Calculated properties

CaPb3Ga4O10 (P1) was studied in DFT-r2SCAN, where its enthalpy of formation equals -1.8 eV/atom.

Within DFT (LDA), As1 Te1 Y1 (No. 129) is found to have an electronic density of states near the Fermi level (within about 0.2 eV) of 0.352 states/eV per atom.